{"compound": "AcLaH6", "space_group": "R-3m, no. 166", "method": "r²SCAN", "principal component of the electric field gradient at the lanthanum site [×10²¹ V/m²]": -0.45, "asymmetry parameter of the electric field gradient at La": 0.00, "absolute value of the nuclear quadrupole coupling constant of lanthanum [MHz]": 2.23, "La NQR frequency ν_NQR (highest line) [MHz]": 0.478, "principal component of the electric field gradient at the actinium site [×10²¹ V/m²]": -1.23, "asymmetry parameter of the electric field gradient at Ac": 0.00}